{"formula": "gas-phase NH2⁺ formation via e⁻ + WF3(NH2) → WF3 + NH2⁺ + 2e⁻", "xc": "CCSD(T)//ωB97X-D3(BJ)", "remark": "not checked against measurements; a ground state's spin is unsure", "minimum energy thermochemically required for the reaction at 0 K [eV]": 14.94}
{"formula": "vacancy-compensated Al-doped ZrO2 (monoclinic, P21/c) with 6.25% Al on cation sites and 1.56% vacancies on O sites", "case": "clamped to the polar phase's (001) plane at -2% biaxial strain, in its own lowest orientation, one quasi-random Zr30Al2O63 cell", "xc": "DFT (LDA)", "remark": "not checked against measurements", "min(apc, bpc, cpc) [Å]": 4.900, "intermediate pseudo-cubic cell parameter [Å]": 5.086, "longest edge of the pseudocubic cell [Å]": 5.314}